At the rev-vdW-DF2 level, AgSb2Se4 (R-3m) shows an enthalpy of formation of -0.22 eV per atom.
At the MS1 level, AgCs2Br7 (I4/mmm) shows an enthalpy of formation of -0.97 eV per atom.
According to rVV10, SrPbSCl2 (P2/m) has an enthalpy of formation of -1.81 eV per atom.
According to SevenNet-l3i5 (machine-learned potential), Ga2NiCo2RhFe2 (P-4m2) has an enthalpy of formation of -0.29 eV per atom.
At the SevenNet-l3i5 (machine-learned potential) level, ordered MnAl0.5Ga0.5 (P4/mmm) shows an enthalpy of formation of -0.24 eV per atom.
According to rev-vdW-DF2, TaRe2S4Se2 (P3m1) has an enthalpy of formation of -0.50 eV per atom.
At the PBEsol level, Lu2N (P63mc) shows an enthalpy of formation of -1.21 eV per atom.
According to LDA, Pb3PdBa (I4mm) has an enthalpy of formation of -0.52 eV per atom.
According to PBEsol, Co6NiMn5 (Cmmm) has an enthalpy of formation of 0.06 eV per atom.
At the LDA level, HgBe2CdSe4 (I-42m) (remark: doubtful: it includes the strain energy of another functional's geometry) shows an enthalpy of formation of -0.52 eV per atom.
At the PBEsol level, NiCoSi2 (P2_1) shows an enthalpy of formation of -0.64 eV per atom.
According to r²SCAN-L, HgCd2S2Te (P3m1) (remark: doubtful: it includes the strain energy of another functional's geometry) has an enthalpy of formation of -0.48 eV per atom.
According to LAK, GaSiO3 (P-31m) has an enthalpy of formation of -2.49 eV per atom.
At the PBEsol level, SnGaLaCa (Amm2) shows an enthalpy of formation of -0.68 eV per atom.
At the r2SCAN level, FeZr2Hf4As2 (Amm2) shows an enthalpy of formation of -0.62 eV per atom.
At the r2SCAN level, In3Se2S (Immm) shows an enthalpy of formation of -0.54 eV per atom.
At the PET-OMat-S (machine-learned potential) level, Ni6Pd2Fe (C2/m) shows an enthalpy of formation of -0.02 eV per atom.
At the PBEsol level, In4Pd6AgAu (P3m1) shows an enthalpy of formation of -0.40 eV per atom.
According to r2SCAN, SrRhF6 (R-3m) (remark: doubtful: it includes the strain energy of another functional's geometry) has an enthalpy of formation of -2.71 eV per atom.
At the PBEsol level, Mg3Cd3TeS3Se2 (Cm) shows an enthalpy of formation of -0.88 eV per atom.
According to HSE06, GaPb2BaO4F (I4/mcm) has an enthalpy of formation of -1.91 eV per atom.
At the LDA level, CuO (Cmce) (started as Cmce) (remark: doubtful: it includes the strain energy of another functional's geometry) shows an enthalpy of formation of -0.61 eV per atom. Measurements on CuO (C2/c) find a formation enthalpy of -37.1 kcal/mol (298 K).
At the PBEsol level, In4GaP2As3 (R3m) shows an enthalpy of formation of -0.21 eV per atom.
At the PET-MAD-S 1.6+D3(BJ) (machine-learned potential) level, NaRbFrSb (P-3m1) shows an enthalpy of formation of -0.54 eV per atom.